amorphous In-Ga-Zn oxide (In:Ga:Zn = 1:1:2), O atom (bonded to 1 In, 1 Ga and 2 Zn; to 1 Ga and 2 Zn without the defect; 3.72 Å from the defect) at interstitial H (charge +1; as a hydroxyl; nearest metals Zn at 2.3 Å, Zn at 2.6 Å, Zn at 2.6 Å, In at 2.7 Å and In at 2.8 Å); HSE06 on r²SCAN geometries (remark: such values missed their lab check; a learned potential made the glass); nuclear quadrupole coupling constant C_Q of ¹⁷O -2.86 MHz
single Co atom on freestanding graphene containing a C monovacancy at 2% biaxial tension; r²SCAN+rVV10 (remark: not checked against measurements; leaving the opening costs more); through-plane migration barrier across the sheet from the landing site 2.05 eV
amorphous Al2O3 with 7.2 OH per nm², reaction O-H* + MoCp2H2 → O-MoH2(C5H5)* + CpH (MoCp2H2 = bis(cyclopentadienyl)dihydridomolybdenum) at a full inhibitor layer of acetylacetone (enol) (bound by Hacac + OH* → C5H7O2* + H2O; 3.6 per nm²), less one molecule per cell,, 1.11 nm² cell, gas at 10 Pa; transition-state theory on HSE06-D3(BJ)//r²SCAN+rVV10 (remark: not checked against measurements; an unconfirmed saddle; one patch of a glass that a learned potential made; the separated products may be too high; the slab has a lower form; with estimated vibrations); log10 of the site-normalised net rate (s⁻¹) at 150 °C, parallel reactions not considered -27.4; log10 of the site-normalised net rate (s⁻¹) at 250 °C, parallel reactions not considered -22.3; log10 of the site-normalised net rate (s⁻¹) at 350 °C, parallel reactions not considered -18.7
Si dangling bond back-bonded to two N and one O near the Si₄O₅N₂/Si(001) interface, 1.9 Å into the amorphous Si4O5N2 from interface 1, total charge 0, reaction: Si-H + NH3 → Si-NH2 + H2; r²SCAN+rVV10 (remark: one path at one site in one model; an end point may not be fully relaxed; the path dips below its start; not checked against measurements); IS energy vs. isolated neutral passivated site + NH₃(g) -0.50 eV
transition state of the gas-phase abstraction Cu(iPr-amd) + OH → Cu(CH3CH(CH2)NC(CH3)NCH(CH3)CH3) + H2O, doublet path; iPr-amd: N,N'-diisopropylacetamidinate; ωB97X-D3(BJ); C-H distance (breaking bond) 1.48 Å; bond order (Mayer) of the C–H bond undergoing cleavage 0.50; length of the forming O–H bond 1.20 Å; Mayer bond order between the bond-forming O and H atoms 0.51
SiCl₂I₂* → SiCl₂I* + I* on the Si-terminated tetragonal WSi₂(112) surface; rev-vdW-DF2 (remark: this method missed its lab check); energy of the activated complex relative to the reactant in the gas phase -1.63 eV
glassy Si₂N₂O, reaction Si-O + HF → Si-F + H-O of one molecule with one Si-O bond, scission of one 1.63 Å bond chosen for its low-lying transition state, with 3 O and 1 N around the attacked silicon and 2 Si subtending 122° at the leaving oxygen; r²SCAN+rVV10 (remark: this method missed its lab check on reaction energies; a learned potential made the glass; the attacked bond doesn't fully break); ΔG_r (T = 25 °C, p_i = 1 bar for every gas) -0.23 eV; ΔG_r (T = 400 °C, p_i = 1 bar for every gas) 0.36 eV; ΔG_r (T = 900 °C, p_i = 1 bar for every gas) 1.11 eV
surface reaction Al(CH₃)Cl_ads → AlCl_ads + CH₃_ads over Cu(111); rev-vdW-DF2 (remark: this method missed its lab check); transition-state energy relative to the adsorbed reactant 0.80 eV
alpha-quartz SiO2 (P3221), vacancy of Si next to interstitial H, charge 0, spin 1/2, about C1 symmetry, nucleus: H with 1 O at 0.96 Å, part of the defect, 2.45 Å from the atom with the most spin; DD-PBE0 on HSE06 geometries; isotropic hyperfine constant a of the ¹H nucleus 0.34 MHz; axial component b of the ¹H hyperfine tensor (with A∥ = a + 2b) 4.78 MHz; Voronoi atomic spin population ρ -0.001 electrons
Mo (Im-3m), unsupported (110) film with a thickness of 0.67 nm, made, conduction along [001] at 300 K, 3 atomic planes thick; RPBE on rescaled r²SCAN geometries (remark: not checked against measurements); G_ball/W (ΔE_F = -0.2 eV) 15.1 G₀/nm; G_ball/W (ΔE_F = -0.1 eV) 13.6 G₀/nm; G_ball/W (ΔE_F = +0.1 eV) 13.8 G₀/nm; G_ball/W (ΔE_F = +0.2 eV) 14.4 G₀/nm
single N-for-O substitution in amorphous-phase InGaZnO₄, first shell of the O site before the defect is introduced: Zn at 1.91 Å, In at 2.09, 2.18 and 2.27 Å; DFT-r2SCAN (remark: a learned potential made the glass; not checked against measurements, and a related check on crystals missed; a single hole may be bound too weakly; one site in one model); charge-state transition level (0/−) under the CBM 0.86 eV; acceptor ionization energy (0/−) 0.69 eV
bare tungsten(110), bis(ethylcyclopentadienyl)ruthenium adsorbed on a full inhibitor layer of butylphosphonic acid (bound by BuPO3H2 → PC4H10O3* + ½ H2; 5.4 per nm²), less one molecule per cell,, A = 1.48 nm², P = 10 Pa; transition-state theory on optB88-vdW//r²SCAN+rVV10 (remark: not checked against measurements; the reference layer relaxed to a lower form; with estimated vibrations); log10 of the fractional coverage of physisorbed or chemisorbed intact molecules in equilibrium with the gas at 250 °C, not counting reactions -7.9
OsAl (Pm-3m), Cᵢ center, C at the most stable site, with 2 Al and 4 Os neighbors, relative to diamond; RPBE on rescaled r²SCAN geometries (remark: not checked against measurements); energy of solution ΔE_sol (ZPE not included) 1.54 eV
hydrolytic cleavage by liquid water of the Si–N bond in Si(OSiH₃)₃-NHSiH₃ (a molecular model of SiO_xN_y), pure water, 3 explicit water molecules added, via the associative pathway; LC-ωPBE-D3(BJ)/SMD//B3LYP-D4 (remark: this method missed its lab check; in ωB97M-V/SMD it lies below a neighboring minimum, so is no barrier from that side); Gibbs free energy of TS3 (H transfer) relative to the separated reactants at 25 °C 73.9 kJ/mol
F⁻-induced Ge–O bond scission in the GeO₂ model cluster GeCl₂(OH)-OGeH₃ in water, microsolvated by 3 extra waters, 1 mol/L etchant, associative route; LC-ωPBE-D3(BJ)/SMD//B3LYP-D4 (remark: this method missed its lab check; the change with temperature is unreliable); log₁₀(k_TST/s⁻¹) per bond (80 °C, [etchant] = 1 M) 4.4
amorphous Al₂O₃ with an amorphous ZrO₂ overlayer, O atom (bonded to 4 Al at 1.81 to 2.03 Å; 1.6 Å into the amorphous Al2O3 from the interface) in a stack; DFT-HSE06 (remark: one small model of the interface); IAO atomic charge of oxygen in the electronic ground state -0.87 e